Calculated properties

zinc-blende Si₀.₅Ge₀.₅, point defect Cuᵢ, alloy with ordered site occupancies, energetically preferred defect structure taken separately for each charge by DFT (r2SCAN) (remark: not checked against measurements) -> E(0/+) - E_VBM 0.57 eV, pressure coefficient of the energy separation from the VBM up to the (+1/0) level -3 meV/GPa, d(EC − ET)/dp, +1/0 level -15 meV/GPa
hexagonal La2O3 (space group P-3m1), vacancy of La, net spin 1 μB at charge -2 and 0 μB at charge -3 by hybrid DFT (HSE06) (remark: one charge is never the lowest (negative U); from an extrapolated curve; such barriers missed their lab check, and real ones can be far lower) -> Marcus-theory energy barrier to electron capture, initial charge -2 1.63 eV
Co–Se pair (neutral atoms, isolated), lowest state identified, atoms colliding head-on, vs. initial relative kinetic energy by scalar-relativistic ωB97M-V (remark: not checked against measurements) -> minimum interatomic separation R_min in a collision at 1000 eV 0.563 angstrom, minimum interatomic separation R_min in a collision at 3000 eV 0.3926 angstrom
polar Pca2₁ ZrO₂ with cation-site Al and anion-site F fractions of 3.12% and 1.56% respectively, zero stress, single Zr₃₁AlO₆₃F SQS cell, homogeneous polarization switching with polar and spacer layers interchanged by r2SCAN+rVV10 (remark: the band's highest image may be no saddle; another path to the same state is lower) -> average volume per cation in the transition-state structure 36.62 Å3, calculated energy band gap (at the transition state) 4.9 eV
unsupported (100) nanosheet comprising 5 cationic layers of antipolar Pbca-ZrO₂, clean slab, indexed to a 10.1 × 5.3 × 5.1 Å bulk cell by r2SCAN on r2SCAN+rVV10 geometries (remark: not checked against measurements; it may have no barrier to the lower form; only metastable) -> specific surface energy (mean of both faces) 1.9 J/m², ΔE_tot w.r.t. the bulk P21/c phase 686.0 meV per cation, absolute vacuum-level difference between the two surfaces 0.06 eV
amorphous SiO2, one CH4 molecule by transition-state theory on rev-vdW-DF2 on r2SCAN+rVV10 geometries (remark: not checked against measurements; a learned potential made the glass; uncertain by an order of magnitude or more; a real film may be far more permeable) -> log10 of the permeability coefficient in mol/(m·s·Pa) at infinite dilution and 25 °C, median over 5 simulation cells -43.5, log10 of the permeability coefficient in mol/(m·s·Pa) at infinite dilution and 200 °C, median over 5 simulation cells -33.1, log10 of the permeability coefficient in mol/(m·s·Pa) at infinite dilution and 400 °C, median over 5 simulation cells -27.7, log10 of the permeability coefficient in mol/(m·s·Pa) at infinite dilution and 900 °C, median over 5 simulation cells -22.1
Na2Tl (space group C2221), r2SCAN structure, axes a < c < b by PBEsol + Boltzmann transport with a constant mean free path (remark: not checked against measurements) -> relative resistivity change in a transverse magnetic field (orbital effect, averaged over three axes, B times mean free path of 100 T nm) 6.2 %, relative resistivity change in a transverse magnetic field (orbital effect, averaged over three axes, B times mean free path of 1000 T nm) 160 %, orbital LMR at B × MFP = 100 T nm (mean of three axes) 2.5 %, orbital LMR at B × MFP = 1000 T nm (mean of three axes) 28 %
amorphous Al₂O₃ film surface with an areal OH density of 7.2/nm², reaction [CH3S]* + MoCl5 → Cl* + [CH3S]MoCl4 at a full inhibitor layer of methanethiol (bound by MeSH + OH* → CH3S* + H2O; 4.5 per nm²), less one molecule per cell,, lateral cell area 1.11 nm², under 10 Pa of gas by transition-state theory on HSE06-D3(BJ)//r2SCAN+rVV10 (remark: not checked against measurements; an unconfirmed saddle; one patch of a glass that a learned potential made; the slab has a lower form; with estimated vibrations) -> Arrhenius activation energy Ea with the adsorbed state as initial state, T = 400 °C 0.48 eV, log10 of the first-order rate constant for reaction of the adsorbed species, in s⁻¹, at 400 °C 9.6, common logarithm of the rate coefficient for the reverse process (per second) at 400 °C 9.5, base-10 logarithm of the reactive sticking coefficient, 400 °C 0.0
wurtzite aluminum nitride (space group P6₃mc), point defect As_Al, neutral defects, 1 × 10²⁰ cm⁻³, directionally averaged by HSE06 (partly with r2SCAN force constants) + T-matrix and Boltzmann transport (remark: the same calculation in r2SCAN missed its lab check) -> κ_lat(200 K) 163 W/(m·K), κ_lat(400 K) 95.6 W/(m·K), κ_lat(600 K) 70.6 W/(m·K)
Ga₂O₃ (gallium oxide) (space group C2/m), isostructural with β-Ga2O3, cell edges b < c < a, β = 104°, stretched by the same strain in all directions within (010), free to relax perpendicular to that plane by HSE06 on r2SCAN geometries (remark: not checked against measurements; in r2SCAN an instability sets in before the peak) -> estimated ideal biaxial strength σ_max at ε_peak(r2SCAN) 21.9 GPa
dissociative ionization of gaseous WOCl₄(OH₂) by electron impact to give WOCl₄ + H₂O⁺ + 2 e⁻ by ωB97M-V//ωB97X-D3(BJ) (remark: not checked against measurements) -> minimum energy thermochemically required for the reaction at 0 K 13.12 eV
heavily doped SiGe (F-43m) with 0.926% substitution of Ge by In ([In] = 2.2×10²⁰ cm⁻³), ordered alloy, periodically repeated neutral dopants, lattice constants fixed at the undoped r2SCAN values, no SOC by TASK on r2SCAN geometries (remark: not checked against measurements) -> VBM position above EF in the charged, jellium-compensated undoped cell with the same hole count 0.153 eV
parallel bilayer of WSi2N4 on MoSi2N4 in AbBcBbA CaAbAaC stacking, stacking order: bottom → top, anions: uppercase, in-plane lattices: strained to match by HSE06-D3(BJ) on r2SCAN+rVV10 geometries (remark: not checked against measurements; sensitive to the layer spacing, which this method didn't relax) -> energy relative to AbBcBbA BcCaCcB stacking -0.03 meV per unit cell
Si(100)-(2×1), with one H on each dimer atom, full inhibitor layer of ethanol (bound by EtOH → C2H5O* + H*, opening a bond of the surface), 1.18 nm² cell, 3.4 molecules per nm² by ωB97M-V//r2SCAN+rVV10 (remark: r2SCAN+rVV10 missed its lab check on layers' densities and losses; this layer may not form) -> mean ΔEr per molecule -0.92 eV, reaction energy for returning the most weakly bound molecule to the layer -0.74 eV
dissociation of adsorbed WO₂I₂ into adsorbed WO₂I and I on W(110) by rev-vdW-DF2 (remark: this method puts whole depositions too far uphill) -> reaction energy at infinite separation of the adsorbed species -0.01 eV
amorphous InGaZnO₄ with a low mass density of 5.53 g cm⁻³, Zn atom (neighbours O at 1.85, 1.85 and 2.11 Å; H at 1.82 Å; nearest metal Zn at 2.92 Å; 1.82 Å from the defect) at interstitial H (charge 0; as H on metal; nearest metals Zn at 1.8 Å, Zn at 1.8 Å, Zn at 2.8 Å, Ga at 3.1 Å and Ga at 3.1 Å) by DFT (r2SCAN) (remark: a learned potential made the glass; the structure isn't a minimum in HSE06; this form is never the stable one in HSE06) -> s-like net spin within the atom's PAW radius -0.006 electrons, np↑ − np↓ within the atomic PAW sphere 0.022 electrons, d-orbital spin population in the atom's PAW sphere 0.049 electrons
Al(CH₃)₃* dissociation to Al(CH₃)₂* + CH₃* on RuAl(100)-Al by RPBE//rev-vdW-DF2 -> activation energy from the adsorbed reactant 0.85 eV, ETS relative to the gas-phase reactant 0.30 eV
interstitial F in the subsurface of Si-terminated CoSi₂(111), fluorine overlayer of 10.1 atoms/nm² (5 per cell), most loosely bound atom at its most stable interstitial site 2.58–5.16 Å deep, others left adsorbed by BEEF-vdW on rescaled rev-vdW-DF2 geometries (remark: the same calculation in rev-vdW-DF2 missed its lab check on pure metals; the thin clean slab is slightly more stable with its upper planes slid) -> energy difference ΔE with respect to F at the surface adsorption site 3.61 eV
O dangling bond (backed by one Si) near the interface of SiO2 on Si(001) under 1.5% biaxial compression, depth in a-SiO₂ = 5.4 Å, relative to interface 1 by hybrid DFT (HSE06) (remark: one site in one model; one charge is only metastable; a nearby site is lower; a lower state of another sort isn't counted; this method missed its lab check) -> (0/-1) charge transition level above the Si VBM -0.23 eV, trap depth below the Si conduction band, 0/-1 transition 1.18 eV, thermodynamic charge-state transition energy (0/-1) measured from the valence band top of amorphous SiO₂ 3.61 eV, (0/-1) charge transition level below the CBM of amorphous SiO₂ 3.86 eV
HfO2/SiO2 on Si(001) (model 2), model's 2 Si atoms bonded to three Si and one O in the Si in a stack by PBEsol on HSE06 geometries (remark: atoms' shifts narrowly missed their lab check; one small model of the interface; the frozen core made Si's shifts 12% too large in test molecules) -> mean initial-state Si 2p core-level shift (CLS), referenced to the average BE inside the Si 0.78 eV, lowest initial-state contribution to the Si 2p chemical shift from the mean peak position inside the silicon 0.73 eV, highest Si 2p binding energy shift in the initial-state approximation, referenced to the average inside the silicon 0.83 eV
gaseous ZrF(NMe2)2, name: bis(dimethylamido)fluorozirconium by B2GP-PLYP-D3(BJ)//ωB97X-D3(BJ) (remark: not checked against measurements) -> vertical IE 5.85 eV, AIE 5.78 eV, EA_vert 0.29 eV, adiabatic electron affinity EA_ad 0.35 eV, vertical electron detachment energy of the anion 0.35 eV
one added water molecule (whole or as two hydroxyls) in amorphous In-Ga oxide (In:Ga = 1:2), at a site beside a void where it rests at charge 0 as two hydroxyls, with O bonded to In at 2.20 Å, In at 2.42 Å, In at 2.51 Å, and O bonded to Ga at 1.94 Å, Ga at 2.00 Å by HISS (remark: a learned potential made the glass; not checked against measurements, and a related check on crystals missed; one site in one model) -> E(2 OH) − E(intact molecule) -0.10 eV
gaseous GeMe(OMe)3, name: trimethoxy(methyl)germane by B2GP-PLYP-D3(BJ)//ωB97X-D3(BJ) (remark: not checked against measurements) -> vertical IE 9.95 eV, AIE 9.31 eV
HfO₂ in the tetragonal P42/nmc phase with 25% germanium substitution on the cation sublattice, zero stress, one Hf₂₄Ge₈O₆₄ special quasirandom structure (SQS) by DFT (PBEsol) (remark: the same calculation in r2SCAN+rVV10 missed its lab check; the tetragonal cell is distorted, and is tetragonal only on average; the cell is held, and may deform if free) -> εr^S (static, mean) 31.3, minimum principal value of the static relative permittivity tensor at fixed strain 18.0, median principal value of the static relative permittivity tensor, constant strain 30.5, largest principal static dielectric constant at fixed strain 45.4
pristine (100) surface of TiN, reaction [C5H7O2]* + WCl5 → Cl* + [C5H7O2]WCl4* at a full inhibitor layer of acetylacetone (enol) (bound by Hacac → C5H7O2* + ½ H2; 3.4 per nm²), lateral cell area 1.78 nm², under 10 Pa of gas by transition-state theory on rev-vdW-DF2//r2SCAN+rVV10 (remark: not checked against measurements; each molecule is taken to wait as the bound ion; other bonds change too; with estimated vibrations) -> common logarithm of the rate coefficient for the reverse process (per second) at 400 °C -1.3
Si₃N₄ (silicon nitride) (space group P6₃/m), β-Si₃N₄ structure, equibiaxial tensile strain in the (112̄0) plane, out-of-plane lattice relaxed by DFT (r2SCAN) -> bond distance r_Si–N (bond with the largest elongation, ε_biaxial = 10%) 1.889 angstrom, bond distance r_Si–N (bond with the largest elongation, ε_biaxial = 12%) 1.924 angstrom, bond distance r_Si–N (bond with the largest elongation, ε_biaxial = 14%) 1.961 angstrom, bond distance r_Si–N (bond with the largest elongation, ε_biaxial = 16%) 1.999 angstrom
amorphous In-Ga oxide (In:Ga = 1:5), O atom (bonded to 3 Ga; 3.99 Å from the defect) at an O vacancy (charge 0; the missing O was bonded to 3 Ga; nearest metals Ga at 1.5 Å, Ga at 1.6 Å, Ga at 2.2 Å, Ga at 3.5 Å and Ga at 3.9 Å) by DFT (r2SCAN) (remark: such values missed their lab check; a learned potential made the glass) -> ¹⁷O quadrupolar coupling constant C_Q 5.01 MHz, EFG asymmetry parameter η 0.31
In₂O₃ in the amorphous phase, In atom (bonded to 5 O at 2.08 to 2.20 Å), sample 1, generated by quenching, no defect introduced by LAK on r2SCAN geometries (remark: such values missed their lab check, which had only other elements; a learned potential made the glass) -> ¹¹⁵In C_Q 112 MHz
the 180° domain wall on (11-20) in R3c LiNb0.500Ta0.500O3, the Y wall, one random arrangement of 220 sites by r2SCAN+rVV10 -> lav(Li), domain interior 2.137 angstrom, lav(Nb), domain interior 1.998 angstrom, lav(Ta), domain interior 1.993 angstrom, lav(Li), domain wall 2.152 angstrom, lav(Nb), domain wall 1.989 angstrom, lav(Ta), domain wall 1.985 angstrom
reaction of HF with Si(NH₂)₂(OSiH₃)(NHSiH₃) in water to give SiH₃(NH₂) and SiF(NH₂)₂(OSiH₃), un-ionized molecules at 1 M in pure water, without explicit solvation by r2SCAN-D4/SMD//B3LYP-D4 (remark: checked against only a few measurements; the continuum hydrates HF too weakly) -> reaction Gibbs energy ΔrG at 25 °C -84.8 kJ/mol
surface reaction SiCl₃I* → SiCl₃* + I* on the Si-terminated PtSi(011) surface (axes b < a < c) by harmonic transition-state theory on RPBE//rev-vdW-DF2 -> lg(k_rev/s⁻¹) at 300 °C, site-normalised, unit coverages -5.0, log10 of the reaction probability per incident gas molecule at 300 °C -11.3
[Ta(OH)₄(H₂O)₂]⁺ cation in water, singlet state, distorted octahedral geometry by ωB97M-V/SMD//B3LYP-D4 with no outer waters -> IAO charge on Ta 2.01 e, average IAO charge per hydroxide ligand -0.35 e, average IAO charge per water ligand 0.20 e, maximum hydrogen IAO charge 0.447 e